Calculated properties

aminated m-HfO$_{2}$(001) (3.8 μ-NH$_{2}$ and 3.8 μ-OH per nm²), reaction [C6H6N]* + HfCl4 → Cl* + [C6H6N]HfCl3 at a full inhibitor layer of aniline (bound by aniline + NH2* → C6H6N* + NH3; 3.8 per nm²), cell footprint 1.06 nm² / HSE06-D3(BJ)//r2SCAN+rVV10 (remark: not checked against measurements; in the adsorbed product the ligand only bridges to the surface; the slab has a lower form) / reaction energy to the adsorbed products, relative to the separated reactants -0.49 eV
TiN(100) (clean surface), reaction [C5H4N]* + Mo(CO)6 → [C5H4N]Mo(CO)5* + CO at a full inhibitor layer of pyridine (bound by pyridine → C5H4N* + ½ H2; 4.5 per nm²), less one molecule per cell,, lateral cell area 1.78 nm², under 10 Pa of gas / transition-state theory on optB88-vdW//r2SCAN+rVV10 (remark: not checked against measurements; from a constrained structure, not a true saddle; its electronic state is in doubt; the final products' energy is unknown; with estimated vibrations) / base-10 logarithm of the per-site net rate in s⁻¹ at 150 °C, assuming no competing reactions -44.2 / base-10 logarithm of the per-site net rate in s⁻¹ at 250 °C, assuming no competing reactions -36.2 / base-10 logarithm of the per-site net rate in s⁻¹ at 350 °C, assuming no competing reactions -30.6
bare Mo(110), Mo(CO)6 adsorbed on a full inhibitor layer of butyltrihydroxysilane (bound by Si(nBu)(OH)3 → SiC4H11O3* + ½ H2; 5.2 per nm²), 1.54 nm² cell, gas at 10 Pa / transition-state theory on rev-vdW-DF2//r2SCAN+rVV10 (remark: not checked against measurements; the reference layer relaxed to a lower form; with estimated vibrations) / base-10 logarithm of the equilibrium fractional coverage of the intact adsorbate at 250 °C, without reactions -10.2
bare W(110), trichloro(cyclopentadienyl)hafnium adsorbed on a full inhibitor layer of (dimethylamino)trimethylsilane (bound by SiMe3(NMe2) → SiC5H14N* + ½ H2; 2.0 per nm²), 1.48 nm² cell / optB88-vdW//r2SCAN+rVV10 (remark: not checked against measurements) / E$_{ads}$ of the molecule (negative = bound) -0.69 eV
clean Ru(0001) surface, Co(CO)3(NO) adsorbed, cell footprint 1.01 nm² / transition-state theory on rev-vdW-DF2//r2SCAN+rVV10 (remark: this method missed its lab check on desorption) / Arrhenius E$_{a}$ for molecular desorption at 250 °C 3.54 eV / log10(k$_{des}$/s⁻¹) for molecular desorption at 150 °C -22.2 / log10(k$_{des}$/s⁻¹) for molecular desorption at 250 °C -14.1 / log10(k$_{des}$/s⁻¹) for molecular desorption at 350 °C -8.6 / log10(k$_{des}$/s⁻¹) for molecular desorption at 450 °C -4.7
amorphous Si3N4 with 4.3 NH2 and 4.3 NH per nm², reaction [C8H17O3P]H* + Hf(NMe2)4 → [C8H17O3P]Hf(NMe2)3* + HNMe2 (Hf(NMe2)4 = tetrakis(dimethylamido)hafnium) at a full inhibitor layer of octylphosphonic acid (bound by OctPO3H2 + NH2* → PC8H18O3* + NH3; 4.3 per nm²), less one molecule per cell,, 1.16 nm² cell, gas at 10 Pa / transition-state theory on optB88-vdW//r2SCAN+rVV10 (remark: not checked against measurements; from a constrained structure, not a true saddle; its edge-sharing tetrahedra may be unusually reactive; one patch of a glass that a learned potential made; the reference layer relaxed to a lower form; the slab has a lower form; with estimated vibrations) / base-10 logarithm of the per-site net rate in s⁻¹ at 150 °C, assuming no competing reactions -10.3 / base-10 logarithm of the per-site net rate in s⁻¹ at 250 °C, assuming no competing reactions -9.6 / base-10 logarithm of the per-site net rate in s⁻¹ at 350 °C, assuming no competing reactions -9.1
disordered RuO$_{2}$ layer on Ru(0001), with 3.8 OH per nm² (a model of ruthenium's native oxide), reaction O-H* + Zr(NMe2)4 → O-Zr(NMe2)3* + HNMe2 (Zr(NMe2)4 = tetrakis(dimethylamido)zirconium), cell footprint 1.57 nm² / r2SCAN+rVV10 (remark: one patch of a glass that a learned potential made) / d(Zr–O) of the new bond in the product 1.94 Å
clean Cu(111) surface, bis(ethylcyclopentadienyl)ruthenium adsorbed on a full inhibitor layer of 1,2-ethanedithiol (bound by ethanedithiol → C2H5S2* + ½ H2; 6.1 per nm²), less one molecule per cell,, cell footprint 1.48 nm² / transition-state theory on r2SCAN+rVV10 (remark: not checked against measurements; the reference layer relaxed to a lower form; with estimated vibrations) / Arrhenius E$_{a}$ for molecular desorption at 250 °C 0.72 eV / log10 of the frequency factor for molecular desorption in s⁻¹ at 250 °C 18.2 / log10(k$_{des}$/s⁻¹) for molecular desorption at 150 °C 9.6 / log10(k$_{des}$/s⁻¹) for molecular desorption at 250 °C 11.3 / log10(k$_{des}$/s⁻¹) for molecular desorption at 350 °C 12.4
clean Pt(111) surface, reaction C4H9S* → C4H9* + S* at a full inhibitor layer of butanethiol (bound by BuSH → C4H9S* + ½ H2; 5.4 per nm²), cell footprint 1.67 nm² / transition-state theory on optB88-vdW//r2SCAN+rVV10 (remark: r2SCAN+rVV10 missed its lab check on layers' densities and losses; the reference surface relaxed to a lower form; with estimated vibrations) / E$_{a}$(forward, 250 °C) in the Arrhenius rate law 0.74 eV / log10[k₊ (s⁻¹)] for the forward reaction at 250 °C 5.8 / log10 of the forward turnover frequency in s⁻¹ at 250 °C, neglecting the reverse reaction 5.8
α-cristobalite SiO2(101) with 4.9 Si-H per nm², Mo(CO)6 adsorbed, 1.63 nm² cell / optB88-vdW//r2SCAN+rVV10 (remark: not checked against measurements) / E$_{ads}$ of the molecule (negative = bound) -0.52 eV
wurtzite CoO(0001) with 5.7 bridging OH per nm² (a model of cobalt's native oxide), carrying the product of RuCp2 → C10H9Ru* + H* (by C-H scission, and then H2O leaves to the gas, taking the surface's OH with it), H2 adsorbed, lateral cell area 1.40 nm², under 10 Pa of gas / transition-state theory on r2SCAN+rVV10 (remark: not checked against measurements; the precursor's own reaction is doubtful) / base-10 logarithm of the equilibrium fractional coverage of the intact adsorbate at 250 °C, without reactions -7.6
amorphous MoO$_{3}$ with 4.1 × 10¹⁴ OH/cm² (model of Mo native oxide), reaction O-[C4H12NSi]* + MoO2Cl2 → O-MoO2Cl* + [C4H12NSi]Cl at a full inhibitor layer of bis(dimethylamino)dimethylsilane (bound by SiMe2(NMe2)2 + H* → SiC4H12N* + C2H7N; 2.0 per nm²), less one molecule per cell,, lateral cell area 1.46 nm², under 10 Pa of gas / transition-state theory on optB88-vdW//r2SCAN+rVV10 (remark: not checked against measurements; one patch of a glass that a learned potential made; with estimated vibrations) / base-10 logarithm of the per-site net rate in s⁻¹ at 250 °C, assuming no competing reactions -7.1 / base-10 logarithm of the per-site net rate in s⁻¹ at 400 °C, assuming no competing reactions -5.6 / base-10 logarithm of the per-site net rate in s⁻¹ at 550 °C, assuming no competing reactions -4.7
clean (111) surface of copper in comparison with amorphous Ta$_{2}$O$_{5}$ bearing 4.7 OH per square nanometer, initial uptake of tetraisopropoxohafnium with no inhibitor, under 10 Pa of precursor / transition-state theory on rev-vdW-DF2//r2SCAN+rVV10 (no better than guessing on published processes) (remark: this method missed its lab check on sticking probabilities; first steps on ideal surfaces, not a film's selectivity; one patch of a glass that a learned potential made; the limits are for a further step that takes 1 s or no time; the slab has a lower form; this approach missed its lab check on selectivity; uptake on Cu(111) may be too high; uptake on Ta2O5 may be too high) / lower bound on the uptake rate on Cu(111) relative to that on Ta$_{2}$O$_{5}$ at 150 °C, as log10 -1.2 / lower bound on the uptake rate on Cu(111) relative to that on Ta$_{2}$O$_{5}$ at 250 °C, as log10 -2.4 / lower bound on the uptake rate on Cu(111) relative to that on Ta$_{2}$O$_{5}$ at 350 °C, as log10 -3.1
fully OH-covered 4H-SiC(0001) with one OH on each top Si site, reaction O-H* + Hf(MeCp)2Me(OMe) → O-Hf(MeCp)2(OMe)* + CH4 (Hf(MeCp)2Me(OMe) = methoxo(methyl)bis(methylcyclopentadienyl)hafnium), cell footprint 0.98 nm² / rev-vdW-DF2//r2SCAN+rVV10 (remark: r2SCAN+rVV10 missed its lab check on barriers; on the hexagonally stacked one of this polytype's two terraces; the saddle may be that of another motion) / activation energy from the adsorbed state 1.16 eV / E$_{TS}$ relative to the separated reactants 0.46 eV
Si(100) (2×1) reconstructed surface with every dimer atom capped by one Cl, Si3H8 adsorbed, lateral cell area 1.18 nm², under 10 Pa of gas / transition-state theory on ωB97M-V//r2SCAN+rVV10 (remark: not checked against measurements) / base-10 logarithm of the equilibrium fractional coverage of the intact adsorbate at 250 °C, without reactions -9.2
non-crystalline Al$_{2}$O$_{3}$ with 7.2 surface OH groups per square nanometer, MoCl5 adsorbed on a full inhibitor layer of FC6H4NH2 (bound by FC6H4NH2 + OH* → C6H5NF* + H2O; 3.6 per nm²), lateral cell area 1.11 nm², under 10 Pa of gas / transition-state theory on rev-vdW-DF2//r2SCAN+rVV10 (remark: not checked against measurements; one patch of a glass that a learned potential made; the adsorbed precursor is ionized, so this holds only at about one per cell; the slab has a lower form; with estimated vibrations) / base-10 logarithm of the equilibrium fractional coverage of the intact adsorbate at 400 °C, without reactions -8.7